formula	space group	case	theory	E_vac − EF [eV]
TiMo11	Cmmm, no. 65	(0 1 0)-oriented surface, t_film = 6.6 Å	DFT-PBEsol	4.84
CuO2Br	-	(11-20) film, about 9 Å thick (on the ordered crystal's own axes), with Co for the outermost Cu	DFT-PBEsol	5.70
Y3Pt	Pnma, no. 62	(1 0 0)-oriented surface, t_film = 10.5 Å	DFT-PBEsol	2.69
Y5SiSe4	I4/m, no. 87	(1 0 0)-oriented surface, t_film = 18.1 Å	r2SCAN+SOC	2.55
BaMgCu	P4/nmm	(100) surface, 6.5 Å film	DFT-PBEsol	2.85
BaCo2N2	-	(101) film, about 8 Å thick (on the ordered crystal's own axes), with Fe for the outermost Co	DFT-PBEsol	3.35
MgTiIrAl	F-43m, no. 216	(1 1 0)-oriented surface, t_film = 8.8 Å	v2-sregTM	4.03
V5Si	Cmmm, no. 65	(1 0 0)-oriented surface, t_film = 6.1 Å	r2SCAN+D3(BJ)	4.96